Simulation summary

According to PBEsol, the GdPd2Si (100) surface (Pnma) (3.7 Å film) has an electronic density of states near the Fermi level (within about 0.2 eV) of 1.391 states/eV per atom, a spin polarisation near the Fermi level of -51.19 % and a largest atomic spin magnetic moment of 6.909 μ_B.
According to r2SCAN+SOC, the LaY2In (100) surface (I-4m2) (7.1 Å film) has an electronic density of states near the Fermi level (within about 0.2 eV) of 1.529 states/eV per atom.